Q: What does r2SCAN give for CsNaPbS2 (C2/m)?
A: The bandgap (r2SCAN, SOC not included) is 2.09 eV.